DFT results

Mg3NF3 [Pm-3m, cubic] by r²SCAN -> Raman scattering efficiency S of the strongest mode 0 ×10⁻⁹ per cm per sr, total Raman scattering efficiency S 0 ×10⁻⁹ per cm per sr, average high-frequency dielectric constant ε∞ 2.63
SrMg [Pm-3m, cubic] by r²SCAN -> Raman scattering efficiency S of the strongest mode 0 ×10⁻⁹ per cm per sr, total Raman scattering efficiency S 0 ×10⁻⁹ per cm per sr
rock-salt YN by r²SCAN -> Raman scattering efficiency S of the strongest mode 0 ×10⁻⁹ per cm per sr, total Raman scattering efficiency S 0 ×10⁻⁹ per cm per sr, average high-frequency dielectric constant ε∞ 9.56